Simulation summary

formula  space group  method  result
Mg6 Zn7  R-3m  DFT (r2SCAN)  enthalpy of formation -0.12 eV per atom
Ge6 Ir4 Y1  I-42m  DFT (r2SCAN)  n(Ge 4p) per atom summed over filled states 2.7; occupied Ge 4p band centre relative to EF -4.47 eV
Cs2 F12 Nb1 V3  R-3m  r²SCAN+U  V/N 16.9 A^3/atom
H2 O2 P1 Rb1  Pnma  DFT (r2SCAN)  Bader partial charge averaged over Rb sites 0.89 e; Bader partial charge averaged over H sites -0.60 e; Bader partial charge averaged over P sites 3.43 e; Bader partial charge averaged over O sites -1.56 e